Calculated properties

rhombohedral In5Ga2As2Sb5 (R3m, rhombohedral), V_In (q = 0) center (site 4 of 5), cell size N_atoms = 42
functional: r2SCAN
average outward breathing displacement of the defect's nearest neighbours: -0.421 angstrom
maximum host-atom displacement: 0.448 angstrom

trigonal Ta2Mo2Se5Te3 (P3m1, trigonal), V_Se (q = 0) center (site 2 of 5), cell size N_atoms = 36
functional: mBEEF
average DOS within approximately ±0.4 eV of the Fermi level: 0.263 states/eV per atom
DOS spin polarization near E_F: -19.27 %
M_tot per cell: 5.21 μ_B
largest single-site spin moment (m_max): 0.544 μ_B

enargite-type Cu3SbS4, Mg_Cu center (site 1 of 2), 1 out of 12
functional: LDA
remark: doubtful: it includes the strain energy of another functional's geometry
substitution energy: -1.41 eV

ThNiPb (F-43m), (110) surface, 7.0 Å film
functional: TM
workfunction: 3.52 eV